First-principles data

compound & symmetry & case & theory & remark & result & experiment \\
\hline
Cu & Fm-3m & cleavage through a sheet of Bi on Cu sites in the (111) plane, 2.01 Bi per nm² or 1 per 9 primitive cells of the plane, neutral cell, cut between atomic planes 2.06 Å apart, with Bi on the relaxed surface after cleaving & r²SCAN & - & vacuum work function (of the face with Bi) 4.5 eV & - \\
orthorhombic palladium monosilicide (PdSi) & Pnma, orthorhombic & (001) slab, MnP-type structure, axes b < a < c, 18.4 Å slab, with a stepped cut in a cell of 6.56 × 6.56 Å at 116° & r²SCAN & - & vacuum work function 4.9 eV & - \\
hexagonal zirconium boride (ZrB$_{2}$) & P6/mmm, hexagonal & (11$\bar{2}$0) slab, AlB2-type structure, 15.8 Å slab, with a stepped cut in a cell of 5.49 × 7.10 Å & r²SCAN & - & vacuum work function (the lower of its 2 distinct values) 2.9 eV; vacuum work function (the higher of its 2 distinct values) 3.8 eV & - \\
Al(111) with Mo in a quarter of its top layer & - & - & r²SCAN+rVV10 & the slab's magnetism may be an artefact; the added element's arrangement is assumed & vacuum work function 4.2 eV & - \\
cubic beryllium selenide (BeSe) & F$\bar{4}$3m, cubic & (100) slab, 18.1 Å slab, relaxed in the 1×1 cell, cut between atomic planes 1.29 Å apart, with Se outermost on one side and Be on the other & r²SCAN & may depend on the slab's thickness & vacuum work function (on the side cut with Se outermost) 7.1 eV; vacuum work function (on the side cut with Be outermost) 4.5 eV & - \\
cubic cobalt metal (Co) & Fm$\bar{3}$m, cubic & (501) slab, unreconstructed, vicinal to (100) & GGA-PBEsol & not checked against measurements & vacuum work function 4.6 eV & Co (fcc, Fm-3m): work function = 5 eV \\